First-principles data

According to SevenNet-l3i5+D3(BJ) (machine-learned potential), tetragonal Ca2HFCl2 (P-4m2) has a cell volume per atom of 16.7 A^3/atom. According to TM, Tl2HfBr2I4 (C2/m) has a calculated bandgap energy of 2.09 eV. According to r²SCAN, KCuH2 (I-42d) (remark: without LO-TO splitting) has a top zone-centre optical mode of 1713 cm-1. According to BLYP, cubic V2MoCr (Fm-3m) (under uniaxial strain of +0.75% in the [110] direction) has a D(E) averaged from about 0.2 eV below to about 0.2 eV above EF of 0.855 states/eV per atom, a mean Fermi velocity ⟨vF⟩ of 5.123 10⁵ m/s, a strain-induced change in total energy of 0.290 meV per atom and an axial stress under uniaxial loading (tensile positive) of 0.835 GPa. According to MACE-MPA-0 (machine-learned potential), orthorhombic Ga2NSb (Pmc2_1) (under 2 GPa) (remark: doubtful: it relaxed to a cell whose proportions differ from the given one's by over 8%) has a cell volume per atom of 18.5 A^3/atom. According to RPA@r2SCAN, trigonal Sc2O2Te (P-3m1) has an E_form of -2.93 eV atom⁻¹. According to Stillinger-Weber (force field), rhombohedral HgCd5S4Te2 (R3) has an arithmetic mean of the Voigt and Reuss shear moduli of 28.26 GPa, a modulus of elasticity (Hill average) of 72.28 GPa, an elastic constant C11 of 92.12 GPa, an elastic constant C12 of 36.87 GPa, an elastic constant C13 of 32.71 GPa and an elastic constant C33 of 100.9 GPa. At the r²SCAN level, orthorhombic YBO3 (Pnma) (remark: doubtful: two programs disagree under PBEsol) shows a lattice parameter b of 8.613 Å.